DFT results

Sr6Hf6HO17 in I422 / HSE06 (remark: doubtful: the moment doesn't fit the electron count, so bands are partly filled on this k-mesh) / computed widest gap in the density of states around E_F: 5.319 eV / computed energy of the lowest unoccupied state relative to the highest occupied state: 0.000 eV / largest atomic spin magnetic moment: 0.061 Bohr magnetons